Q: What does HSE06+D3(BJ) give for Sn2Zr2S5Se2Te (space group P3m1) (m/n superlattice, m = 2, n = 2) (remark: doubtful: it includes the strain energy of another functional's geometry)?
A: The formation energy from the elements is -1.0 eV atom⁻¹.